1. Cd3MgS4 (R3m): evGW0@r²SCAN theoretical band gap Eg 2.74 eV